First-principles data

We ran PBEsol on PtSr₂O₄ [Cmmm] (in the Ca₂PtO₄ lattice) and found that its calculated band gap is 0.69 eV.
We ran SCAN on ZrNa₂K₂S₃Se [Cm] and found that its calculated smallest direct gap is 3.550 eV.